Simulation summary

Q: What does DFT (r2SCAN) give for intermetallic LaZnIn (P31m)?
A: The cell length a is 7.559 Å and the lattice parameter c is 4.561 Å.

Q: What does r²SCAN+D3(BJ) give for Nb2TiSe6 (C2/m)?
A: The cell length a is 13.74 Å, the b-axis length is 3.494 Å, the lattice parameter c is 8.663 Å, the theoretical density is 5.983 g/cc, the mean NN distance is 2.568 Å and the ∠(a, c) of the conventional cell is 109.2 °.

Q: What does DFT (r2SCAN) give for SrFe2NAs (Cmcm)?
A: The cell length a is 3.900 Å, the b-axis length is 10.61 Å and the lattice parameter c is 6.822 Å.

Task: estimate the DFT (r2SCAN) result for a Sn_Ta center (6-fold site) in ZrTa4C3 (zirconium tantalum carbide) (P63/mmc) (12.5% Sn).
Answer: cell length a 3.164 Å, lattice parameter c 26.91 Å, ⟨dNN⟩ (dopant site, 6-fold coordination) 2.788 Å and per-atom volume change ΔV/V0 6.441 %

Q: What does DFT (PBEsol) give for Cd5HgS4Te2 (P1)?
A: The cell length a is 4.270 Å, the b-axis length is 7.435 Å and the lattice parameter c is 11.31 Å.

Task: estimate the DFT (r2SCAN) result for AlB2-type vanadium diboride (P6/mmm).
Answer: cell length a 2.986 Å, lattice parameter c 3.012 Å, theoretical density 5.181 g/cc, mean NN distance 1.912 Å and average nearest-neighbor distance around V (CN = 12) 2.289 Å
Experiment gives VB2 (P6/mmm) a = 2.998, c = 3.055 Å (C32 (AlB2 type)) and a density of 5.07 g/cm³ (hexagonal, theoretical density).

Task: estimate the r²SCAN+rVV10 result for PbB2O3F2 (P31m).
Answer: cell length a 4.511 Å and lattice parameter c 4.626 Å

Q: What does DFT (r2SCAN) give for a Se_S center (site 2 of 6) in AgP2BiS6 (P-1) (1 in 24)?
A: The cell length a is 6.477 Å, the b-axis length is 7.365 Å, the lattice parameter c is 9.830 Å, the average distance from the dopant site to its nearest neighbor is 2.213 Å and the per-atom volume change ΔV/V0 is 0.781 %.